crystal & system & theory & remark & ion-clamped dielectric constant perpendicular to c & high-frequency relative permittivity ε∞ along c \\
\hline
wz-Al0.67Sc0.33N containing substitutional C and O at anion-site fractions of 2.08% and 2.08%, respectively & fully relaxed Al32Sc16CN46O supercell, one special quasi-random structure & DFT-PBEsol & the same calculation in r2SCAN+rVV10 missed its lab check & 5.43 & 5.82 \\